First-principles data

* baddeleyite (ZrO$_2$), barium atom occupying a zirconium lattice site (Ba$_\text{Zr}$), charge -1, spin 1/2, about C1 symmetry, nucleus: Zr with 7 O at 2.01 to 2.74 Å, 2.74 Å from the atom with the most spin: PBEsol on HSE06 geometries (remark: this charge is never the stable one) C$_Q$(⁹¹Zr) 29.8 MHz, ∫(ρ↑ − ρ↓) dV over the atom's Voronoi cell -0.007 electrons
* HfZrO$_4$ (Pc), yttrium atom occupying a hafnium lattice site adjacent to hydrogen at an interstitial site (Y$_\text{Hf}$–H$_\text{i}$), polar orthorhombic phase, Hf and Zr in alternate (001) planes, charge +1, spin 1/2, about C1 symmetry, nucleus: Zr with 7 O at 2.09 to 2.27 Å, 2.11 Å from the atom with the most spin: HSE06 hybrid DFT C$_Q$(⁹¹Zr) -19.7 MHz, η$_Q$ 0.53, ∫(ρ↑ − ρ↓) dV over the atom's Voronoi cell -0.010 electrons, local s-channel spin population (PAW-sphere projection) -0.002 electrons, p-projected spin magnetization within the atom's PAW sphere -0.001 electrons, atomic d spin population ρ$_d$ (PAW sphere) -0.008 electrons